First-principles data

According to SevenNet-0 (machine-learned potential), a neutral missing Nb atom in Co4NbTi (F-43m) (24-atom cell, from the pure elements) has a defect formation enthalpy ΔHf of 2.0 eV.